{"compound": "cubic SrTiO3", "space_group": "Pm-3m", "system": "Cd incorporated on the Sr sublattice", "method": "HSE06", "Cd–O nearest-neighbour bond length for charge +2 [angstrom]": 2.26, "Cd dopant offset from the lattice site at q = +2 [angstrom]": 0.35, "Cd–O nearest-neighbour bond length for charge 0 [angstrom]": 2.34, "Cd dopant offset from the lattice site at q = 0 [angstrom]": 0.30}
{"compound": "hafnon (HfSiO4)", "system": "Cd incorporated on the Si sublattice", "method": "HSE06", "Cd–O nearest-neighbour bond length for charge -2 [angstrom]": 1.95, "Cd dopant offset from the lattice site at q = -2 [angstrom]": 0.45, "Cd–O nearest-neighbour bond length for charge -4 [angstrom]": 2.08, "Cd dopant offset from the lattice site at q = -4 [angstrom]": 0.84}
{"compound": "ferroelectric LiTaO3", "space_group": "R3c", "system": "Cd incorporated on the Li sublattice", "method": "r2SCAN", "remark": "this charge state isn't settled", "Cd–O nearest-neighbour bond length for charge 0 [angstrom]": 2.14, "Cd dopant offset from the lattice site at q = 0 [angstrom]": 0.20}
{"compound": "HfZrO4", "space_group": "Cmmm", "system": "Cd on Hf's site", "method": "r2SCAN", "Cd–O nearest-neighbour bond length for charge -1 [angstrom]": 2.19, "Cd dopant offset from the lattice site at q = -1 [angstrom]": 0.08}